| Formula | Functional | Cell volume per atom [Å³/atom] |
|---|---|---|
| warwickite-type MgScO₄B | r2SCAN | 10.2 |